Computed values

GaAu3Ag2 in C2/c | DFT (r2SCAN) | ħω_p (intraband, unscreened): 6.86 eV | lowest of the three principal unscreened plasma energies: 6.74 eV | plasmonic figure of merit −ε′/ε″ at 633 nm: 2.4 | αs (opaque sample): 20 % | daylight transmittance of a 10 nm film: 41 % | width of the hyperbolic frequency range: 0.00 eV
Pt3Y2Ca2 in R-3m | DFT (r2SCAN) | ħω_p (intraband, unscreened): 3.65 eV | lowest of the three principal unscreened plasma energies: 3.03 eV | lowest volume plasmon energy Ep: 10.89 eV | αs (opaque sample): 43 % | daylight transmittance of a 10 nm film: 31 % | width of the hyperbolic frequency range: 0.00 eV
Sc5ZrAu4 in P4/mmm | DFT (r2SCAN) | ħω_p (intraband, unscreened): 4.07 eV | lowest of the three principal unscreened plasma energies: 2.42 eV | lowest volume plasmon energy Ep: 12.35 eV | plasmonic figure of merit −ε′/ε″ at 633 nm: 0.47 | αs (opaque sample): 40 % | daylight transmittance of a 10 nm film: 44 %
Al5Zr in Cmmm | DFT (r2SCAN) | ħω_p (intraband, unscreened): 5.40 eV | lowest of the three principal unscreened plasma energies: 4.46 eV | lowest volume plasmon energy Ep: 16.26 eV | plasmonic figure of merit −ε′/ε″ at 633 nm: 0.10 | αs (opaque sample): 33 % | daylight transmittance of a 10 nm film: 13 %
La2RuAu3Al4 in P-4m2 | DFT (r2SCAN) | ħω_p (intraband, unscreened): 3.51 eV | lowest of the three principal unscreened plasma energies: 2.40 eV | lowest volume plasmon energy Ep: 13.22 eV | plasmonic figure of merit −ε′/ε″ at 633 nm: 0.02 | αs (opaque sample): 41 % | daylight transmittance of a 10 nm film: 26 %
Zr5Ti in P-62m | DFT (r2SCAN) | ħω_p (intraband, unscreened): 2.70 eV | lowest of the three principal unscreened plasma energies: 2.52 eV | lowest volume plasmon energy Ep: 9.42 eV | plasmonic figure of merit −ε′/ε″ at 633 nm: 0.07 | αs (opaque sample): 37 % | daylight transmittance of a 10 nm film: 16 %
CuMo5Nb6 in Immm | DFT (r2SCAN) | ħω_p (intraband, unscreened): 4.61 eV | lowest of the three principal unscreened plasma energies: 4.31 eV | lowest volume plasmon energy Ep: 11.42 eV | plasmonic figure of merit −ε′/ε″ at 633 nm: 0.30 | αs (opaque sample): 32 % | daylight transmittance of a 10 nm film: 15 %
Ga10PtCa2 in I4/mmm | DFT (r2SCAN) | ħω_p (intraband, unscreened): 5.10 eV | lowest of the three principal unscreened plasma energies: 3.39 eV | lowest volume plasmon energy Ep: 13.95 eV | αs (opaque sample): 37 % | daylight transmittance of a 10 nm film: 15 % | width of the hyperbolic frequency range: 0.00 eV
PtPd2Zr3 in P21/m | DFT (r2SCAN) | ħω_p (intraband, unscreened): 2.60 eV | lowest of the three principal unscreened plasma energies: 2.36 eV | lowest volume plasmon energy Ep: 14.27 eV | plasmonic figure of merit −ε′/ε″ at 633 nm: 0.12 | αs (opaque sample): 44 % | daylight transmittance of a 10 nm film: 28 %
B2 LuMg in Pm-3m | DFT (r2SCAN) | ħω_p (intraband, unscreened): 4.93 eV | lowest volume plasmon energy Ep: 12.39 eV | plasmonic figure of merit −ε′/ε″ at 633 nm: 0.39 | αs (opaque sample): 40 % | daylight transmittance of a 10 nm film: 31 % | ⟨ε2^inter⟩ (800–2500 nm): 20
ScZrCd6 in P-6m2 | DFT (r2SCAN) | ħω_p (intraband, unscreened): 3.62 eV | lowest of the three principal unscreened plasma energies: 3.49 eV | lowest volume plasmon energy Ep: 11.53 eV | plasmonic figure of merit −ε′/ε″ at 633 nm: 0.20 | αs (opaque sample): 42 % | daylight transmittance of a 10 nm film: 31 %
AuPt4Sc5 in P4/mmm | DFT (r2SCAN) | ħω_p (intraband, unscreened): 6.26 eV | lowest of the three principal unscreened plasma energies: 4.82 eV | lowest volume plasmon energy Ep: 12.00 eV | plasmonic figure of merit −ε′/ε″ at 633 nm: 1.1 | αs (opaque sample): 35 % | daylight transmittance of a 10 nm film: 59 %
Al2Zn3Mg2 in C2/m | DFT (r2SCAN) | ħω_p (intraband, unscreened): 8.62 eV | lowest of the three principal unscreened plasma energies: 7.77 eV | lowest volume plasmon energy Ep: 13.07 eV | plasmonic figure of merit −ε′/ε″ at 633 nm: 0.90 | αs (opaque sample): 14 % | daylight transmittance of a 10 nm film: 10 %
ZnMgY in P63/mmc | DFT (r2SCAN) | ħω_p (intraband, unscreened): 4.49 eV | lowest of the three principal unscreened plasma energies: 4.17 eV | lowest volume plasmon energy Ep: 12.45 eV | αs (opaque sample): 44 % | daylight transmittance of a 10 nm film: 26 % | width of the hyperbolic frequency range: 0.00 eV
Al3Ag4 in C2/m | DFT (r2SCAN) | ħω_p (intraband, unscreened): 6.52 eV | lowest of the three principal unscreened plasma energies: 5.94 eV | lowest volume plasmon energy Ep: 9.60 eV | plasmonic figure of merit −ε′/ε″ at 633 nm: 0.96 | αs (opaque sample): 24 % | daylight transmittance of a 10 nm film: 20 %
VTaC2 in R-3m | DFT (r2SCAN) | ħω_p (intraband, unscreened): 4.55 eV | lowest volume plasmon energy Ep: 11.62 eV | plasmonic figure of merit −ε′/ε″ at 633 nm: 0.03 | αs (opaque sample): 42 % | daylight transmittance of a 10 nm film: 31 % | ⟨ε2^inter⟩ (800–2500 nm): 47